| crystal | case | theory | remark | result |
|---|---|---|---|---|
| CH3CHC(ads) → CH2CHC(ads) + H(ads) on the Rh(111) surface | - | harmonic transition-state theory on r²SCAN+rVV10//rev-vdW-DF2 | the same calculation in rev-vdW-DF2 missed its lab check on barriers; the slab's lower magnetic state isn't used | log10 of the rate constant of the forward reaction in s⁻¹ at 200 °C 6.6; log10 of the rate constant of the forward reaction in s⁻¹ at 300 °C 7.7; log10 of the rate constant of the forward reaction in s⁻¹ at 400 °C 8.4; log10 of the backward rate constant in site⁻¹ s⁻¹ at 300 °C and unit coverages 7.2 |
| reaction Ti(CH3C(CH3)O)* → Ti* + CH3C(CH3)O* on Al-terminated γ-TiAl(110) | - | harmonic transition-state theory on RPBE//rev-vdW-DF2 | may include the slab's own magnetism | log10 of the rate constant of the forward reaction in s⁻¹ at 200 °C -4.1; log10 of the rate constant of the forward reaction in s⁻¹ at 300 °C -1.1; log10 of the rate constant of the forward reaction in s⁻¹ at 400 °C 1.0; log10 of the backward rate constant in site⁻¹ s⁻¹ at 300 °C and unit coverages 7.7 |
| breakdown of SiClCH3 already adsorbed on ruthenium (0001) into CH3* and SiCl* | - | harmonic transition-state theory on rev-vdW-DF2 | this method missed its lab check on barriers | log10 of the rate constant of the forward reaction in s⁻¹ at 200 °C 5.4; log10 of the rate constant of the forward reaction in s⁻¹ at 300 °C 6.6; log10 of the rate constant of the forward reaction in s⁻¹ at 400 °C 7.5; log10 of the backward rate constant in site⁻¹ s⁻¹ at 300 °C and unit coverages 5.6 |
| PO* → O* + P* on Al-terminated θ-CuAl2(001) | - | harmonic transition-state theory on optB88-vdW//rev-vdW-DF2 | the same calculation in rev-vdW-DF2 missed its lab check on barriers; the surface itself rearranges | log10 of the rate constant of the forward reaction in s⁻¹ at 200 °C 9.1; log10 of the rate constant of the forward reaction in s⁻¹ at 300 °C 9.8; log10 of the rate constant of the forward reaction in s⁻¹ at 400 °C 10.3; log10 of the backward rate constant in site⁻¹ s⁻¹ at 300 °C and unit coverages -5.8 |
| decomposition step of surface-bound cyclic C(CCH)CCHCHCH to cyclic C(CC)CCHCHCH plus adsorbed H on Al/Ir-terminated IrAl(110) | - | harmonic transition-state theory on rev-vdW-DF2 | this method missed its lab check on barriers | log10 of the rate constant of the forward reaction in s⁻¹ at 200 °C 0.2; log10 of the rate constant of the forward reaction in s⁻¹ at 300 °C 2.5; log10 of the rate constant of the forward reaction in s⁻¹ at 400 °C 4.2; log10 of the backward rate constant in site⁻¹ s⁻¹ at 300 °C and unit coverages 4.0 |
| elementary step MoO2Br2* → MoO2Br* + Br* on C2H5-covered Mo(110) with 3.6 preadsorbed C2H5 per nm² | 1.12 nm² cell | harmonic transition-state theory on RPBE//rev-vdW-DF2 | the layer rearranges into a higher form than its reference, and a lower one may exist; the barrier may be too high, as the path starts above the reactants' lowest state; the saddle has no imaginary mode on a rigid slab; may be too fast, as any rise to the separated fragments isn't counted | log10 of the rate constant of the forward reaction in s⁻¹ at 200 °C 3.6; log10 of the rate constant of the forward reaction in s⁻¹ at 300 °C 5.2; log10 of the rate constant of the forward reaction in s⁻¹ at 400 °C 6.2 |
| ring-opening reaction of cyclo[CCHCHCHCH]* to adsorbed CHCHCHCHC over W(110) | - | harmonic transition-state theory on optB88-vdW//rev-vdW-DF2 | the same calculation in rev-vdW-DF2 missed its lab check on barriers | log10 of the rate constant of the forward reaction in s⁻¹ at 200 °C 9.2; log10 of the rate constant of the forward reaction in s⁻¹ at 300 °C 9.9; log10 of the rate constant of the forward reaction in s⁻¹ at 400 °C 10.4; log10 k_r (s⁻¹) for the reverse reaction at 300 °C 0.4 |
| reaction Ir(CH2CHCH2)3* + O* → Ir(CH2CHCH2)2* + CH2CH(CH2)O* on the Ir(111) surface | - | harmonic transition-state theory on RPBE//rev-vdW-DF2 | only an estimate, as no saddle converged | log10(k_f/s⁻¹) at 200 °C, per site at unit coverages 6.7; log10(k_f/s⁻¹) at 300 °C, per site at unit coverages 7.6; log10(k_f/s⁻¹) at 400 °C, per site at unit coverages 8.3; log10 of the backward rate constant in site⁻¹ s⁻¹ at 300 °C and unit coverages -7.1 |
| elementary step *NH3 → *NH2 + *H on tetragonal-phase MoSi2(110) with mixed Mo/Si termination | - | harmonic transition-state theory on RPBE//rev-vdW-DF2 | - | log10 of the rate constant of the forward reaction in s⁻¹ at 200 °C -2.5; log10 of the rate constant of the forward reaction in s⁻¹ at 300 °C 0.2; log10 of the rate constant of the forward reaction in s⁻¹ at 400 °C 2.1; log10 of the backward rate constant in site⁻¹ s⁻¹ at 300 °C and unit coverages 2.0; log10 of the reactive sticking probability at 300 °C -9.7 |
| reaction MoCp(NH)* → MoCpN* + H* on Mo/N-terminated β-Mo2N(001) | - | harmonic transition-state theory on r²SCAN+rVV10//rev-vdW-DF2 | the same calculation in rev-vdW-DF2 missed its lab check on barriers | log10 of the rate constant of the forward reaction in s⁻¹ at 200 °C 1.6; log10 of the rate constant of the forward reaction in s⁻¹ at 300 °C 3.7; log10 of the rate constant of the forward reaction in s⁻¹ at 400 °C 5.1; log10 of the backward rate constant in site⁻¹ s⁻¹ at 300 °C and unit coverages 6.1 |
| CH3C(CH2)OH_ads → CH3C(CH)OH_ads + H_ads step on the Ru/Si-terminated surface of CsCl-type RuSi(110) | - | harmonic transition-state theory on r²SCAN+rVV10//rev-vdW-DF2 | the same calculation in rev-vdW-DF2 missed its lab check on barriers | log10 of the rate constant of the forward reaction in s⁻¹ at 200 °C 2.2; log10 of the rate constant of the forward reaction in s⁻¹ at 300 °C 4.0; log10 of the rate constant of the forward reaction in s⁻¹ at 400 °C 5.2; log10 of the backward rate constant in site⁻¹ s⁻¹ at 300 °C and unit coverages 5.7; log10 of the reactive sticking probability at 300 °C -4.4 |
| the reaction Si2Cl6* → SiCl2SiCl3* + Cl* on Ni-terminated δ-Ni2Si(100) (axes b < a < c) | - | harmonic transition-state theory on r²SCAN+rVV10//rev-vdW-DF2 | the same calculation in rev-vdW-DF2 missed its lab check on barriers; the saddle is mainly another motion than the bond's breaking | log10 of the rate constant of the forward reaction in s⁻¹ at 200 °C 8.9; log10 of the rate constant of the forward reaction in s⁻¹ at 300 °C 9.5; log10 of the rate constant of the forward reaction in s⁻¹ at 400 °C 9.9; log10 of the reactive sticking probability at 300 °C 0.0 |